Computed values

Within r2SCAN+rVV10, triclinic barium gallium americium selenide Ba2GaAmSe5 (P-1) is found to have a magnetisation of 0.26 T and a spin polarisation at Fermi level of 100 %. Within r²SCAN, tetragonal intermetallic MoFe3Ni12 (P4/mmm) is found to have a magnetisation of 1.09 T and a spin polarisation at Fermi level of -27 %. Within r2SCAN+rVV10, monoclinic cesium protactinium uranium sulfide Cs2PaU2S6 (C2/m) is found to have a magnetisation of 0.23 T. Within r2SCAN+rVV10, triclinic C14H22CoN4O12 (P-1) is found to have a magnetisation of 0.075 T. Within r²SCAN, monoclinic Yb(CH3ON)2(HCO2)3 (C2) is found to have a magnetisation of 0.048 T. Within r2SCAN+U, MnPaSi2O8 (I-4m2) is found to have a magnetisation of 0.34 T and a spin polarisation at Fermi level of 52 %. monoclinic intermetallic Ba12InGa5 (C2/m) was studied in r²SCAN, where its magnetisation equals 0.031 T and its spin polarisation at Fermi level equals -2 %. Ba2PbAmO6 (P-1) was studied in r²SCAN, where its magnetisation equals 0.36 T.